| Formula | Theory | Remark | σ(U) over sites next to voids [eV] |
|---|---|---|---|
| molecular O$_2$ trapped interstitially in an amorphous In/Ga/Zn oxide, In:Ga:Zn = 1:4:1 | HSE06 hybrid DFT | a learned potential made the glass; not checked against measurements, and a related check on crystals missed | 0.47 |